First-principles data

We ran r2SCAN+rVV10 on an O atom (in C4H10O3P; bonded to P; accepting 2 H bonds from O) of reacted BuPO3H2 (split into C4H10O3P (on Hf) and H (on O)) on amorphous HfO2 surface with OH at an areal density of 6.7 nm⁻² (adsorbate coverage of 0.42 per nm²) (remark: one small patch, and a learned potential made the glass; other products may be lower) and found that its bond distance R(O–P) is 1.52 Å, its shortest d(H···A) of the accepted O–H···A hydrogen bonds is 1.60 Å and its z − z(top heavy atom of the adsorbate-free surface) is -0.4 Å.